First-principles data

Task: estimate the optB88-vdW result for monoclinic Zn$_8$S$_6$TeSe [Pm] (remark: doubtful: it includes the strain energy of another functional's geometry).
Answer: formation energy per atom -0.8 eV per atom

Task: estimate the DFT (PBEsol) result for orthorhombic Zn$_2$AlNO$_2$ [Cmc2$_1$].
Answer: formation energy per atom -1.5 eV per atom

Task: estimate the MS1 result for Fe2S3N [Pm] (remark: doubtful: it includes the strain energy of another functional's geometry).
Answer: formation energy per atom -0.2 eV per atom

Q: What does HSE06 hybrid DFT give for tetragonal Mn$_2$FeB$_2$ [P4/mbm] (remark: doubtful: it includes the strain energy of another functional's geometry)?
A: The formation energy per atom is 0.1 eV per atom.